Computed values

formula & case & functional & remark & ⁷¹Ga C_Q [MHz] \\
\hline
amorphous InGaZnO4 of low density (4.75 g/cm³) & Ga atom (bonded to 4 O; 3.65 Å from the defect) at interstitial H (charge -1; as H on metal; nearest metals In at 1.8 Å, Ga at 2.7 Å, Zn at 2.8 Å, Ga at 3.1 Å and In at 3.3 Å) & LAK on r2SCAN geometries & such values missed their lab check; a learned potential made the glass; usually not the lowest form at this charge & 24.9 \\